Computed values

With DFT (PBEsol), we obtain for a (100) thin film of Zn2Ge3O8 (about 10 Å thick (on the ordered crystal's own axes), with Mg for the outermost Zn) an average nearest-neighbor distance of 1.887 Å, a vertical distance between the top and bottom atoms of 7.748 Å and a nearest-neighbour distance from a substitution site to the rest of the slab of 1.863 Å.

Calculations on the (001) surface of Sc2Se3 [Fddd] (11.4 Å film) with hybrid DFT (HSE06) yield an average nearest-neighbor distance of 2.619 Å, a geometric slab thickness excluding atomic radii of 9.668 Å and a minimum interatomic distance of 2.555 Å.

Calculations on the (10-10) AlCu3La2 surface [#194] (14.4 Å film) with DFT (r2SCAN) yield an average nearest-neighbor distance of 2.698 Å, a geometric slab thickness excluding atomic radii of 13.13 Å and a minimum interatomic distance of 2.470 Å.

Calculations on a (010) film of TiCoNi2Al2 (about 12 Å thick (on the ordered crystal's own axes), with Ge for the outermost Al) with DFT (PBEsol) yield an average nearest-neighbor distance of 2.470 Å, a vertical distance between the top and bottom atoms of 10.33 Å and a nearest-neighbour distance from a substitution site to the rest of the slab of 2.489 Å.